[DFT-r2SCAN] BaSrTe2 (space group R-3m): a-axis lattice constant = 4.866 angstrom, lattice parameter c = 23.86 angstrom
[DFT-r2SCAN] Ge5Sn (space group P3m1, no. 156), aluminum-for-tin substitution (site 1 of 2), 1-in-8 replacement: a-axis lattice constant = 4.088 angstrom, lattice parameter c = 20.33 angstrom, ⟨d⟩ from the doped site to its 4 NNs = 2.458 angstrom, relative change in mean atomic volume = -1.306 %
[DFT-r2SCAN] Ga4Pd6Y (space group P-6m2, no. 187), cadmium-for-gallium substitution (9-fold site), 1-in-12 replacement: a-axis lattice constant = 7.330 angstrom, lattice parameter c = 3.888 angstrom, ⟨d⟩ from the doped site to its 9 NNs = 2.693 angstrom, relative change in mean atomic volume = 1.525 %
[DFT-PBEsol] CoGePt (space group P3m1, no. 156): a-axis lattice constant = 4.039 angstrom, lattice parameter c = 5.703 angstrom
[DFT-r2SCAN] GePdTi (space group P31m, no. 157): a-axis lattice constant = 6.596 angstrom, lattice parameter c = 3.721 angstrom
[DFT-r2SCAN] CaHgO2 (space group P6_3/mmc, no. 194): a-axis lattice constant = 3.575 angstrom, lattice parameter c = 12.46 angstrom
[DFT-r2SCAN] AuMgZn2 (space group I4/mmm, no. 139), cadmium-for-zinc substitution, 1-in-16 replacement: a-axis lattice constant = 4.062 angstrom, lattice parameter c = 7.704 angstrom, ⟨d⟩ from the doped site to its 12 NNs = 2.875 angstrom, relative change in mean atomic volume = 1.455 %
[DFT-r2SCAN] AlMg6Zn (space group P-6m2, no. 187), mercury-for-aluminum substitution, 1-in-6 replacement: a-axis lattice constant = 6.145 angstrom, lattice parameter c = 4.921 angstrom, ⟨d⟩ from the doped site to its 12 NNs = 3.052 angstrom, relative change in mean atomic volume = -0.048 %
[DFT-r2SCAN] AsPdZr (space group P6_3/mmc, no. 194), silver-for-palladium substitution, 1-in-12 replacement: a-axis lattice constant = 4.198 angstrom, lattice parameter c = 14.13 angstrom, ⟨d⟩ from the doped site to its 3 NNs = 2.527 angstrom, relative change in mean atomic volume = 0.191 %
[DFT-PBEsol] ordered Sn0.5Ge0.5Se0.5Te0.5 (space group Cc, no. 9), thallium-for-tin substitution, 1-in-8 replacement: a-axis lattice constant = 8.599 angstrom, lattice constant b = 8.442 angstrom, lattice parameter c = 7.373 angstrom, ⟨d⟩ from the doped site to its 6 NNs = 3.122 angstrom, relative change in mean atomic volume = 0.007 %
[DFT-r2SCAN] MoNbTi (space group P3m1, no. 156): a-axis lattice constant = 4.494 angstrom, lattice parameter c = 2.861 angstrom
[DFT-r2SCAN] As3SeTe4Y8 (space group R-3m, no. 166), lutetium-for-yttrium substitution (next to 3 As and 3 Te), 1-in-16 replacement: a-axis lattice constant = 8.378 angstrom, lattice parameter c = 21.16 angstrom, ⟨d⟩ from the doped site to its 6 NNs = 2.963 angstrom, relative change in mean atomic volume = -0.433 %
[DFT-r2SCAN] Pb7S3Se3Te (space group P1, no. 1), gallium-for-lead substitution (site 2 of 7), 1-in-14 replacement: a-axis lattice constant = 4.338 angstrom, lattice constant b = 9.593 angstrom, lattice parameter c = 10.76 angstrom, relative change in mean atomic volume = -0.002 %
[DFT-r2SCAN] Ru2SnZr (space group P4/mmm, no. 123): a-axis lattice constant = 4.479 angstrom, lattice parameter c = 3.319 angstrom
[DFT-r2SCAN] wurtzite-stannite Cu2S4SnZn, tellurium-for-sulfur substitution (site 1 of 3), 1-in-16 replacement: a-axis lattice constant = 7.655 angstrom, lattice constant b = 6.678 angstrom, lattice parameter c = 6.357 angstrom, ⟨d⟩ from the doped site to its 4 NNs = 2.600 angstrom, relative change in mean atomic volume = 2.432 %
[DFT-r2SCAN] Hf4O (space group R-3, no. 148): a-axis lattice constant = 5.565 angstrom, lattice parameter c = 30.55 angstrom
[r²SCAN+D3(BJ)] ordered In0.5Ga0.5Se0.5Te0.5 (space group P6_3mc, no. 186), cadmium-for-indium substitution, 1-in-8 replacement: a-axis lattice constant = 4.063 angstrom, lattice parameter c = 16.73 angstrom, ⟨d⟩ from the doped site to its 4 NNs = 2.635 angstrom, relative change in mean atomic volume = -1.153 %
[DFT-HSE06] ordered Mg0.5Cd0.5S0.25Te0.75 (space group Cm, no. 8): a-axis lattice constant = 14.86 angstrom, lattice constant b = 4.467 angstrom, lattice parameter c = 7.739 angstrom, density ρ = 4.523 g/cm³, average nearest-neighbor distance = 2.662 angstrom, conventional unit-cell parameter β = 100.4 degrees
[DFT-r2SCAN] N3Ti4Zn (space group P6_3/mmc, no. 194), carbon-for-nitrogen substitution (site 2 of 2), 16.7% C-doped: a-axis lattice constant = 3.004 angstrom, lattice parameter c = 23.21 angstrom, ⟨d⟩ from the doped site to its 6 NNs = 2.106 angstrom, relative change in mean atomic volume = 1.065 %
[DFT-PBEsol] EuH2C2O6 (space group Amm2, no. 38), silicon-for-carbon substitution (site 1 of 3), 1-in-8 replacement: a-axis lattice constant = 4.849 angstrom, lattice constant b = 15.62 angstrom, lattice parameter c = 7.920 angstrom, ⟨d⟩ from the doped site to its 2 NNs = 1.556 angstrom, relative change in mean atomic volume = 2.945 %
[DFT-r2SCAN] Sc6InGa (space group P4/mmm), Ta substituting for Sc (next to 4 In and 8 Sc), 1 in 24: a-axis lattice constant = 4.442 angstrom, lattice parameter c = 8.824 angstrom, ⟨d⟩ from the doped site to its 12 NNs = 3.101 angstrom, relative change in mean atomic volume = -1.316 %
[DFT-r2SCAN] C6Nb2Si3W (space group P3m1, no. 156), tin-for-carbon substitution (site 1 of 6), 1-in-24 replacement: a-axis lattice constant = 3.241 angstrom, lattice parameter c = 16.50 angstrom, ⟨d⟩ from the doped site to its 4 NNs = 2.349 angstrom, relative change in mean atomic volume = 4.251 %
[DFT-r2SCAN] ordered Hf0.5Zr0.5Zn (space group P4/mmm, no. 123): a-axis lattice constant = 3.298 angstrom, lattice parameter c = 6.611 angstrom
[DFT-r2SCAN] Si2Ta (space group P3_112, no. 151), vanadium-for-tantalum substitution, 1-in-9 replacement: a-axis lattice constant = 4.755 angstrom, lattice parameter c = 6.538 angstrom, ⟨d⟩ from the doped site to its 10 NNs = 2.643 angstrom, relative change in mean atomic volume = -1.300 %
[DFT-r2SCAN] Au3Cu (space group Pm-3m), Ga substituting for Cu, 1 in 8: a-axis lattice constant = 4.021 angstrom, ⟨d⟩ from the doped site to its 12 NNs = 2.865 angstrom, relative change in mean atomic volume = 0.683 %
[DFT-PBEsol] Cs3Li3As2 (space group R-3m), Cd substituting for Li, 1 in 12: a-axis lattice constant = 6.434 angstrom, lattice parameter c = 22.43 angstrom, ⟨d⟩ from the doped site to its 2 NNs = 2.517 angstrom, relative change in mean atomic volume = 1.109 %
[DFT-PBEsol] ThCr2Si2-type Co2NpSi2, aluminum-for-cobalt substitution, 10% Al-doped (remark: not the ground state): a-axis lattice constant = 3.817 angstrom, lattice parameter c = 9.812 angstrom, ⟨d⟩ from the doped site to its 4 NNs = 2.401 angstrom, relative change in mean atomic volume = 1.538 %
[DFT-r2SCAN] Br2Cl4Cs2Ir (space group I4/mmm, no. 139): a-axis lattice constant = 7.558 angstrom, lattice parameter c = 9.895 angstrom, density ρ = 4.463 g/cm³, average nearest-neighbor distance = 2.668 angstrom, average distance from Br to the nearest atom = 2.474 angstrom
[DFT-r2SCAN] ordered Ba0.25Sr0.75O (space group Pm-3m, no. 221), bromine-for-oxygen substitution (next to 2 Ba and 4 Sr), 1-in-16 replacement: a-axis lattice constant = 5.344 angstrom, ⟨d⟩ from the doped site to its 6 NNs = 2.916 angstrom, relative change in mean atomic volume = 4.190 %
[DFT-r2SCAN] NPtTi2V (space group Cmmm, no. 65): a-axis lattice constant = 5.834 angstrom, lattice constant b = 5.836 angstrom, lattice parameter c = 3.843 angstrom, density ρ = 9.029 g/cm³, average nearest-neighbor distance = 2.158 angstrom, average nearest-neighbor distance around V (CN = 2) = 1.922 angstrom
[DFT-PBEsol] HfV3Ga2N2 (space group P3m1), C substituting for N (next to 3 Hf and 3 V), 1 in 8: a-axis lattice constant = 2.980 angstrom, lattice parameter c = 12.87 angstrom, ⟨d⟩ from the doped site to its 6 NNs = 2.104 angstrom, relative change in mean atomic volume = 0.329 %
[rVV10] Se2V (space group P-6m2, no. 187), sulfur-for-selenium substitution (site 1 of 4), 1-in-24 replacement: a-axis lattice constant = 3.378 angstrom, lattice parameter c = 25.18 angstrom, ⟨d⟩ from the doped site to its 3 NNs = 2.385 angstrom, relative change in mean atomic volume = -0.618 %